First-principles data

lanthanum molybdenum carbide La2Mo2C3 in C2/m, No. 12, (010)-oriented surface, 6.9-Å-thick slab by DFT (PBEsol) => work function 2.91 eV
LaScNi2Sn2 in P-3m1, (10-10) surface, 7.6 Å film by r2SCAN+SOC => work function 4.59 eV
intermetallic CoPd2Al3(110) surface in P4/mmm, No. 123, 8.2-Å-thick slab by DFT (r2SCAN) => work function 4.88 eV
yttrium ruthenium antimonide Y6RuSb2 in P-62m, No. 189, (10-10)-oriented surface, 7.0-Å-thick slab by HSE12s => work function 2.90 eV
calcium cobalt antimonide CaCoSb2 in P4/nmm, No. 129, (100)-oriented surface, 8.5-Å-thick slab by hybrid DFT (HSE06) => work function 4.10 eV
intermetallic Mg2Au4AgAl(11-20) surface in R-3m, No. 166, 11.4-Å-thick slab by DFT (PBEsol) => work function 4.45 eV
intermetallic Sc2PtPdGa4, (010)-oriented film, slab thickness of about 8 Å, indexed in the ordered cell, Ga atoms nearest the surface replaced with Sn by hybrid DFT (HSE06) => work function 4.14 eV
AsHf6Sb2(10-10) surface in P-62m, No. 189, 12.9-Å-thick slab by DFT (PBEsol) => work function 4.04 eV
intermetallic RhNiCu2(010) surface in C2/m, No. 12, 5.1-Å-thick slab by DFT (PBEsol) => work function 4.66 eV
intermetallic Mg4ZnGa, (110)-oriented film, thickness ≈ 12 Å, In substituted for the outermost Ga by hybrid DFT (HSE06) => work function 3.87 eV
CHfNbSn, (10-10)-oriented film, thickness ≈ 8 Å, Pb substituted for the outermost Sn by optB86b-vdW => work function 3.90 eV
BiPSc2(11-20) surface in P63/mmc, No. 194, 9.4-Å-thick slab by r2SCAN+SOC => work function 4.02 eV
intermetallic HfPtNiIn(110) surface in F-43m, No. 216, 11.3-Å-thick slab by DFT (r2SCAN) => work function 4.29 eV
intermetallic La4Pd2Ag5(100) surface in P2/m, No. 10, 22.1-Å-thick slab by r2SCAN+SOC => work function 3.45 eV
intermetallic BaAuGa2, (001)-oriented film, thickness ≈ 14 Å, indices referred to the ordered cell by hybrid DFT (HSE06) => work function 3.28 eV
intermetallic NbCu2(100) surface in I4/mmm, No. 139, 6.8-Å-thick slab by DFT (r2SCAN) => work function 4.29 eV
TaRuRhGe in I-4m2, (100) surface, 4.0 Å film by BEEF-vdW => work function 4.55 eV
intermetallic RuCo2Ni(11-20) surface in R3m, No. 160, 3.8-Å-thick slab by DFT (PBEsol) => work function 4.55 eV
intermetallic Mg3Au2Zn2(100) surface in Cmmm, No. 65, 10.1-Å-thick slab by r2SCAN+SOC => work function 4.15 eV
intermetallic Ru4Pt3(110) surface in I4/mmm, No. 139, 9.5-Å-thick slab by BEEF-vdW => work function 5.35 eV
C54 Al2Ru(100) surface, 5.9-Å-thick slab by DFT (LDA) => work function 4.61 eV
zirconium gold germanide Zr4AuGe in P4/mcc, No. 124, (101)-oriented surface, 4.2-Å-thick slab by SCAN+rVV10 => work function 3.87 eV
intermetallic BaSrPdAg(110) surface in F-43m, No. 216, 8.1-Å-thick slab by DFT (PBEsol) => work function 2.50 eV
Pt2In3, (0001) film, about 11 Å thick, with Zn for the outermost In by hybrid DFT (HSE06) (remark: doubtful) => work function 4.57 eV
intermetallic RuNi5(001) surface in Pmmn, No. 59, 10.0-Å-thick slab by HISS => work function 4.14 eV
intermetallic RuIr3(110) surface in P4/mmm, No. 123, 9.5-Å-thick slab by DFT (r2SCAN) => work function 5.42 eV
yttrium silver aluminum germanide YAgAl4Ge2 in R-3m, No. 166, (11-20)-oriented surface, 6.3-Å-thick slab by DFT (PBEsol) => work function 4.01 eV
RhS3Sb, Ni atom occupying a Rh lattice site in a sheet, substituted fraction x = 1/8 by optPBE-vdW => work function 5.40 eV
intermetallic Rh3Cu(11-20) surface in P-6m2, No. 187, 8.0-Å-thick slab by hybrid DFT (HSE06) => work function 4.45 eV
intermetallic CuSn2, (001)-oriented film, thickness ≈ 12 Å, Sb substituted for the outermost Sn by DFT (PBEsol) (remark: doubtful) => work function 4.47 eV
niobium manganese sulfide NbMn2S6 in C2/m, No. 12, 2D sheet, 2-layer slab by DFT (LDA) => work function 5.76 eV
NiAl2 in I4/mmm, (100) surface, 4.0 Å film by hybrid DFT (HSE06) => work function 4.38 eV